Computed values

crystal  space group  system  theory  remark  A_iso(⁶⁹Ga) [MHz]  anisotropic part (A∥ − a_iso)/2 of the ⁶⁹Ga hyperfine interaction [MHz]
zinc-blende gallium arsenide  -  Ta interstitial defect (Ta_{i}), charge +2, spin 3/2, about Td symmetry, nucleus: Ga with 4 As at 2.45 to 2.46 Å, 8.39 Å from the atom with the most spin, mean of 24 alike  HSE06  the isotropic part lacks core polarization  1.07  0.11
monoclinic gallium(III) oxide  -  Si-Zn pair (SiGa–ZnGa), charge +1, spin 1/2, on the Ga site with 4 O at a mean 1.84 Å and the Ga site with 4 O at a mean 1.84 Å, about C1 symmetry, nucleus: Ga with 4 O at 1.82 to 1.87 Å, 3.26 Å from the atom with the most spin  DD-PBE0 on HSE06 geometries  the isotropic part lacks core polarization  -26.3  0.50
zinc-blende gallium phosphide  No. 216  S-vacancy pair (SP–VGa), charge -1, spin 1/2, about Cs symmetry, nucleus: Ga with 4 P at 2.33 to 2.38 Å, 2.33 Å from the atom with the most spin, mean of 2 alike  r²SCAN on HSE06 geometries  the isotropic part lacks core polarization; in a test radical the isotropic part was over 25% off the all-electron value  -36.0  1.12
wurtzite gallium nitride  -  Ir interstitial defect (Ir_{i}), charge +2, spin 1/2, about Cs symmetry, nucleus: Ga with 4 N at 1.95 to 1.97 Å, 3.64 Å from the atom with the most spin  HSE06  this charge is never the stable one; the isotropic part lacks core polarization  7.49  0.44